{"formula": "cubic TiN", "sg": "Fm3̄m, #225", "case": "Sc solute, chemical potentials bounded by the elemental phases or spontaneous vacancy formation, competing compounds not considered", "xc": "r2SCAN", "remark": "this method missed its lab check", "equilibrium activation energy Q for diffusion via Ti vacancies in the Ti-rich limit, measured from its lowest-energy site [eV]": 6.12, "activation energy for Ti-vacancy-mediated diffusion at equilibrium under N-rich conditions, referenced to the most stable site [eV]": 3.91}